Calculated properties

| compound | space group | functional | calculated band gap [eV] |
|---|---|---|---|
| orthorhombic Na2SiAs2 | Ibam | DD-r²SCANH with spin-orbit coupling | 1.63 |
| tetradymite-type Sb2Te2S | R-3m | HSE06 | 0.64 |
| tetragonal SrAcIn | I4mm | PBEsol | 0.00 |
| orthorhombic NaLiAg2Te2 | Pmc2_1 | r²SCAN+rVV10 | 0.83 |